Calculated properties

crystal & space group & functional & remark & calculated band gap with spin-orbit coupling [eV] \\
\hline
trigonal La2AsIBr & P3m1, trigonal & r2SCAN+rVV10 & - & 0.00 \\
monoclinic KTlAs2 (potassium thallium arsenide) & Pm, monoclinic & HSE & - & 0.00 \\
AgAu2Zn2 & C2/m & r²SCAN & - & 0.00 \\
orthorhombic CoNiIr intermetallic & Cmcm, orthorhombic & r²SCAN & - & 0.00 \\
hexagonal Ta2Fe3Pt intermetallic & P63/mmc, hexagonal & r²SCAN & - & 0.00 \\
monoclinic Am4Ti4O9S4 & Cm, monoclinic & r²SCAN & - & 0.00 \\
Cu2AuSi & Pmm2 & r²SCAN & - & 0.00 \\
tetragonal Mg2IrAu intermetallic & I4/mmm, tetragonal & r²SCAN & - & 0.00 \\
cubic Mn2PtZn intermetallic & F-43m, cubic & r²SCAN & - & 0.00 \\
tetragonal SmOs4B4 (samarium osmium boride) & P42/n, tetragonal & r²SCAN & 4f levels left out & 0.00 \\
rhombohedral Ba8AsP3Br4 & R-3m, rhombohedral & HSE & - & 1.77 \\
TiTaMoRh & F-43m & r²SCAN & - & 0.00 \\
monoclinic Mg2Sn2Bi intermetallic & P21/m, monoclinic & HSE & - & 0.00 \\
Au2HfGa & I4/mmm & r²SCAN & - & 0.00 \\
RbAgPuSeS2 & P21/m & r2SCAN+rVV10 & - & 0.00 \\
TiCuAu2 & Pmmn & r²SCAN & - & 0.00 \\
RbNaPdSb2 & Cmcm & HSE & - & 0.00 \\
orthorhombic Hf2ZrNi4Ge4 (hafnium zirconium nickel germanide) & Immm, orthorhombic & r²SCAN & - & 0.00 \\
SrRuSn4 & I4/mcm & r²SCAN & - & 0.00 \\
AgGeTeS & Cm & r2SCAN+rVV10 & - & 0.00 \\
tetragonal La2Pt4Zn3Ge (lanthanum platinum zinc germanide) & P-4m2, tetragonal & r²SCAN & - & 0.00 \\
tetragonal Ba2IrPdN (barium iridium palladium nitride) & P4/mmm, tetragonal & HSE & - & 0.00 \\
rhombohedral Li4MnNp3Se8 (lithium manganese neptunium selenide) & R-3m, rhombohedral & r²SCAN & - & 0.00 \\
tetragonal Au14InSn intermetallic & P4/mmm, tetragonal & r²SCAN & - & 0.00 \\
monoclinic KCr2ThO8 (potassium chromium thorium oxide) & C2, monoclinic & r2SCAN+U & - & 0.00 \\
tetragonal LaCo2SbAs & P4/nmm, tetragonal & r²SCAN & - & 0.00 \\
BaAg2BiSb & P4/nmm & HSE & - & 0.00 \\
Sr2IrAuN & P4/mmm & r²SCAN & - & 0.00 \\
Hf4Al11Si & Pmmm & r²SCAN & - & 0.00 \\
tetragonal Ta4FeAl intermetallic & P4/mcc, tetragonal & r²SCAN & - & 0.00 \\
tetragonal IrCuZn2 intermetallic & I4/mmm, tetragonal & r²SCAN & - & 0.00 \\
rhombohedral Np2O4F & R-3m, rhombohedral & r²SCAN & - & 0.00 \\